DFT results

* MoOBr2 adsorbed on Mo(110): rev-vdW-DF2 (remark: some starts fell apart, so it may be short-lived) shortest bond from adsorbate Mo to surface Mo 2.42 angstrom, shortest Br-Mo distance (adsorbate Br, surface Mo) 2.77 angstrom, shortest O-Mo distance (adsorbate O, surface Mo) 2.10 angstrom, longest Mo-Br bond length in the adsorbate 2.79 angstrom, Mo–O bond length in the adsorbate 2.32 angstrom